PBEsol ΔSCF on r²SCAN+rVV10 geometries run on monoclinic HfO2(-111) hydroxylated to 2.3 bridged and 2.3 terminal OH groups/nm², N atom (in C8H20N2OTa; bonded to 2 C and Ta) of the adsorbed product of the step O-Ta(NtBu)(NEt2)2* + H2O → O-Ta(NtBu)(NEt2)(OH)* + HNEt2 (earlier: Ta(NtBu)(NEt2)3 binds at O-H and loses NEt2 as HNEt2), coverage 0.76 per nm² (remark: its lab check passed, but had no case like this; the product may have lower forms) finished: BE(N 1s) relative to E_vac of the surface prior to adsorption (single-line experimental calibration) = 403.34 eV
ωB97M-V/C-PCM//B3LYP-D4 run on the aqueous oxidation of the Ge-Ge bond of Ge(OH)3-GeH3 (a cluster model of germanium) by H2O2 with NH3, 3 further explicit waters, etchant at 1 mol/L, its parts already together, multistep oxidation (remark: this method missed its lab check; the change with temperature is unreliable; probably too high, as this functional overestimates saddles with a long O-O bond; ωB97M-V's barriers for Ge and SiGe are far above those from measured etch rates) finished: decadic logarithm of the Eyring–Polanyi rate per bond in s⁻¹ at 80 °C with the pre-formed etchant complex at 1 mol dm⁻³ = -3.8
LAK on r²SCAN geometries run on amorphous In-Ga-Zn oxide (In:Ga:Zn = 1:2:1), O atom (bonded to 2 In, 1 Ga and 1 Zn; 2.87 Å from the defect) at interstitial H (charge -1; as H on metal; nearest metals Ga at 1.6 Å, Zn at 2.1 Å, In at 2.8 Å, Zn at 3.0 Å and Zn at 3.2 Å) (remark: such values missed their lab check; a learned potential made the glass; usually not the lowest form at this charge) finished: C_Q(¹⁷O) = 2.78 MHz
HSE06 at r²SCAN's lattice run on ZrHfO4 (Pc), H_i–H_i complex, polar orthorhombic phase, Hf and Zr in alternate (001) planes, charge -2, C1 symmetry, local vibrational mode: the 3rd highest of 6 finished: vibrational wavenumber in the harmonic approximation using a cell with 96 sites and a single k point = 1379 cm-1
r²SCAN with half a core hole run on amorphous In-Zn oxide (In:Zn = 1:1), O atom (neighbours In at 2.08 Å (which has 6 O), In at 2.11 Å (6 O), In at 2.16 Å (5 O)), defect-free, quenched sample 7, 1 eV broadening, energy scale calibrated to ZnO's measured peak (remark: such values missed their lab check; a learned potential made the glass) finished: oxygen K-edge XAS onset (0.25 Mb cross-section threshold) = 530.81 eV, O K-edge XAS centroid (528–548 eV) = 538.11 eV, energy position of peak 1 of 5 in the O K-edge X-ray absorption near-edge structure = 532.6 eV, photon energy of O K-edge absorption peak 2 of 5 = 534.0 eV, energy of the 3rd of 5 absorption maxima at the oxygen K edge = 536.2 eV, O K-edge NEXAFS peak position (4th of 5) = 539.3 eV
DFT-PBEsol run on AlCo (Pm-3m), in shear on (112) along [-1-11], other stresses relaxed finished: shear force per unit deformed area at 21% shear strain = 10.7 GPa, shear force per unit deformed area at 24.5% shear strain = 11.2 GPa, shear force per unit deformed area at 28% shear strain = 11.8 GPa, shear force per unit deformed area at 31.5% shear strain = 12.4 GPa, shear force per unit deformed area at 35% shear strain = 12.5 GPa, shear force per unit deformed area at 38.5% shear strain = 12.5 GPa
DFT-r2SCAN run on amorphous mixed oxide of indium, gallium and zinc in the atomic proportions 2:1:3, Ga atom (bonded to 5 O; 2.51 Å from the defect) at interstitial H (charge -1; as a hydroxyl; nearest metals Zn at 2.4 Å, Zn at 2.5 Å, Ga at 2.5 Å, In at 2.8 Å and Ga at 3.0 Å) (remark: not checked against measurements; a learned potential made the glass; metals trap two of the electrons, and in HSE06 such forms are almost never as stable as charge +1; includes a lasting rearrangement of the glass; without the cell's charged background, about 0.2 eV higher per unit of positive charge; with the core hole its sign may differ) finished: initial-state gallium 1s core-electron binding energy minus its mean value in the film without defects = -0.01 eV, Ga 1s binding energy shift without final-state effects, relative to the same atom in the absence of the defect = -0.19 eV
LAK with a full core hole on r²SCAN geometries run on amorphous Ga2O3, O atom (neighbours Ga at 1.81 Å (which has 4 O), Ga at 1.83 Å (4 O)), defect-free, quenched sample 5, 1 eV broadening, energy scale calibrated to ZnO's measured peak (remark: not checked against measurements; a learned potential made the glass) finished: peak absorption cross section at the oxygen K edge (1st peak out of 3) = 1.29 Mb, oxygen K-edge photoabsorption cross section at peak 2 of 3 = 0.63 Mb, oxygen K-edge X-ray absorption cross section at peak 3 of 3 = 0.39 Mb
ωB97X-D3(BJ) run on reactant complex (RC) for the ligand-exchange reaction WH(O)2Cl + AlH3 → WH2(O)2 + AlH2Cl in the gas phase, singlet finished: S_rel (298 K, 1 bar, separated reactants as zero) = -152.7 J/(mol K), d(W–Al) of the additional bond between the reactants = 2.83 Å, Mayer bond order of the additional W–Al bond between the two reactants = 0.22, d(O–Al) of the additional bond between the reactants = 1.90 Å, Mayer bond order of the additional O–Al bond between the two reactants = 0.60, Hirshfeld charge of the first reactant fragment = 0.05 e
rev-vdW-DF2 run on S penetration TS at PtSi(011) (Si-terminated), axes b < a < c, 1.3 S atoms/nm², between its most stable site up to 2.37 Å deep and that 2.37 to 4.73 Å deep (remark: the saddle leads to a state with a displaced host atom) finished: maximum atomic displacement d_max in the host = 1.70 Å, E_strain(host) = 4.83 eV
HSE06-D3(BJ)//r²SCAN+rVV10 run on bare Cu2O(111), reaction TiCl4 → TiCl3* + Cl* (dissociative adsorption), 1.24 nm² cell (remark: not checked against measurements; other bonds change too) finished: reaction energy relative to the separated reactants = -3.05 eV
r²SCAN+rVV10 run on bare (110)-oriented molybdenum surface, surface Mo atom (bonded to H and 10 Mo, and to Si of the adsorbate; level with the adsorbate-free surface's top heavy atom; one of 2 alike) beside intact adsorbed SiH3(NMe2), coverage 0.89 per nm² (remark: at best metastable, as a reacted form is lower) finished: Mo–H bond length = 1.82 Å, minimum Mo–Mo bond length = 2.71 Å, maximum bond distance r_max(Mo–Mo) = 3.16 Å, length of the Mo-Si bond to the adsorbed species = 2.54 Å
optB88-vdW//rev-vdW-DF2 run on reaction H2* + Cl* → HCl* + H* on Si-terminated C54-TiSi2(111) precovered with 10.3 Cl per nm², 1.36 nm² cell (remark: the same calculation in rev-vdW-DF2 missed its lab check on clean surfaces' barriers; the layer has a lower arrangement that the search missed; the barrier may be far too high, as the path may not begin at the reactant's lowest pose; the surface itself rearranges; may include a further rebuilding of the surface; a lower path, on which other bonds change too, may exist) finished: transition-state destabilisation relative to the clean surface, both energies referenced to the gas (positive = less stable) = 1.05 eV
rev-vdW-DF2//r²SCAN+rVV10 run on OH-covered a-SiO2 with 4.1 OH nm⁻², reaction O-H* + O-Cu(hfac)* → (O)2Cu* + Hhfac (later ligand exchange; following O-H* + Cu(hfac)2 → O-Cu(hfac)* + Hhfac; the grafted Cu is bonded to one O and one OH of the surface), 1.45 nm² cell (remark: not checked against measurements; may be largely strain; one patch of a glass that a learned potential made) finished: reaction energy with products at infinite separation = 1.64 eV, ΔE_rxn (adsorbed products, before desorption) = 0.95 eV, E_des of the gaseous product = 0.70 eV
DFT-HSE06 run on diamond cubic Si, Ni_i–Zn_Si complex, charge -1, spin 1/2, about Cs symmetry, nucleus: Si with 1 Ni at 2.32 Å, 3 Si at 2.33 to 2.36 Å and 1 Zn at 2.52 Å, 2.32 Å from the atom with the most spin, mean of 2 alike finished: net spin within the atom's Voronoi cell = 0.109 electrons, Ns↑ − Ns↓ in the atom's PAW sphere = 0.004 electrons, site-projected net spin of p character (PAW sphere) = 0.042 electrons
ωB97M-V/C-PCM//B3LYP-D4 run on reaction of HF with SiH2(NH2)2 in water to give SiHF(NH2)2 and H2, undissociated molecules at 1 mol/L in pure water, no explicit solvent (remark: checked against only a few measurements) finished: Gibbs free energy of reaction at 25 °C = -135.6 kJ/mol